Calculated properties

rutile GeO2, Sc substituting for Ge, 0 charge state, S = 1/2, symmetry close to Cs by PBEsol on HSE06 geometries => integrated spin density summed over all Ge sites -0.03 electrons, integrated spin density summed over all O sites 1.04 electrons, integrated spin density summed over all Sc sites -0.01 electrons
monoclinic ZrO2, complex formed by Ge substituting for Zr and Y substituting for Zr, spin-1/2 center with charge 0 and roughly C1 symmetry by DD-PBE0 on HSE06 geometries (remark: a lower, rearranged state exists) => integrated spin density summed over all Ge sites -0.01 electrons, integrated spin density summed over all O sites 1.03 electrons, integrated spin density summed over all Y sites 0.01 electrons, integrated spin density summed over all Zr sites -0.03 electrons
diamond-cubic Ge (space group Fd-3m), N on Ge's site next to a vacancy of Ge, at the measured lattice, charge 0, spin 1/2, about Cs symmetry by hybrid DFT (HSE06) (remark: probably depends on the cell's size; sensitive to the k-mesh) => integrated spin density summed over all Ge sites 1.00 electrons, integrated spin density summed over all N sites 0.00 electrons
zincblende SiGe, Re substituting for Si, an ordered alloy, charge 0, spin 1/2, about D2d symmetry by DD-PBE0 on HSE06 geometries => integrated spin density summed over all Ge sites 0.02 electrons, integrated spin density summed over all Re sites 0.83 electrons, integrated spin density summed over all Si sites 0.14 electrons